DFT results

BaMo(PO4)2 [P-3] was studied in r2SCAN+U, where its net magnetization equals 0.14 T.